Calculated properties

SiH3(NMe2) adsorbed on bare Mo(110), coverage 0.89 per nm², intact by rev-vdW-DF2 (remark: at best metastable, as a reacted form is lower in r2SCAN+rVV10) -> shortest adsorbate–surface Si–Mo distance 2.55 angstrom
SiH$_2$Cl$_2$ surface species on a Mo$_5$Si$_3$(110) slab with silicon termination by rev-vdW-DF2 -> shortest Si-Mo distance (adsorbate Si, surface Mo) 2.52 angstrom, shortest H-Mo distance (adsorbate H, surface Mo) 1.79 angstrom, adsorbate Cl–Si bond length 2.08 angstrom, adsorbate Si–H bond length 1.70 angstrom